First-principles data

PBEsol run on Zn-for-Si substitution at the (110) twin boundary of MnP-structure NiSi, solute coverage 1.47 atoms/nm² (remark: not checked against measurements) finished: energy of segregation from the same kind of site in bulk NiSi to the most stable site (negative if bound) = -0.34 eV